Computed values

DFT (r2SCAN) gives Sc3AgGa2 [P-3m1] a G of 35 GPa and a Young's modulus of 92 GPa.
hybrid DFT (HSE06) gives AsIO5 [Cc] a net spin moment of 0.00 Bohr magnetons per atom.
r2SCAN+U gives Mg3Ni3MnO8 [R-3m] a formation energy from the elements of -2.11 eV/atom.
r2SCAN+rVV10 predicts that the (001) surface of SrMnS2 [Pnma] has a surface energy γ of 0.82 J m⁻².
Boltzmann equation in PET-MAD, on a structure that the potential relaxed and DFT didn't gives Cd4BeTe5 [I-4] (temperature: 300) an average κL at 300 K (MLIP, BTE) of 4.26 W m-1 K-1, a κL along the highest-κL direction (BTE, MLIP, 300 K) of 4.33 W m-1 K-1, a lowest directional lattice thermal conductivity at 300 K from the Boltzmann transport equation with a machine-learning interatomic potential of 4.12 W m-1 K-1, a max/min LTC anisotropy at 300 K (MLIP-BTE) of 1.05, a direction-averaged LTC in the isotopically pure limit at 300 K (MLP-based phonon BTE) of 4.32 W m-1 K-1 and an average fractional linewidth Γ/ω at T = 300 K from the phonon BTE with an ML potential of 1.33 %.
DFT (r2SCAN) predicts that Li4Sn3V5O16(1 1 1) [P1] has a surface energy γ of 0.64 J m⁻².
r2SCAN+rVV10 predicts that TlGe3SbTe5 [R3m] has a maximum directional lattice thermal conductivity at 300 K from the Boltzmann transport equation with r2SCAN of 1.06 W m-1 K-1.
DFT (r2SCAN) predicts that HfZr4N [C2/c] has a r2SCAN superconducting coherence length in the clean limit of 1458 nm, an intrinsic London penetration depth calculated with r²SCAN of 105 nm, a r2SCAN product λ⟨ω²⟩ of EPC constant and mean square phonon frequency of 160 meV² and a logarithmically averaged phonon energy ħω_log of 15.7 meV.
DFT (r2SCAN) gives Sc3ZrN4 [Pm-3m] a net spin moment of 0.00 Bohr magnetons per atom.
r2SCAN+rVV10 predicts that the (010) surface of HgCdPCl [Pna21] has an ionisation energy of 6.25 eV.
hybrid DFT (HSE06) predicts that PtGeS [Pca21] has a formation energy from the elements of -0.71 eV/atom.
DFT (r2SCAN) predicts that Sc5NbRu6 [P-3m1] has a formation energy from the elements of -0.60 eV/atom.
hybrid DFT (HSE06) predicts that cadmium sulfide [P63mc] has a lattice contribution to the thermal conductivity at 300 K, maximum over all directions (Boltzmann transport, HSE06) of 13.08 W m-1 K-1.
r2SCAN+U with independent particles and r2SCAN+U's gap gives barium monoferrite [Cmc21] a V-number of 12.2, a polarization anisotropy of the absorption onset of 0.01 eV, an IPA optical dielectric constant of 4.22, an optical absorption coefficient α at 589 nm of 0.00 per μm and a theoretical maximum solar cell efficiency for a film 30 nm thick of 0.49 %.
strained cells' stresses (r2SCAN+rVV10) gives pyrite-type CdSe2 [Pa-3] a P-wave modulus M as provided to AMSET of 91 GPa.
r2SCAN, for one domain at 0 K predicts that Zn3Mn9O16 [P-4m2] has an abs(d33) of 0.0 pC/N.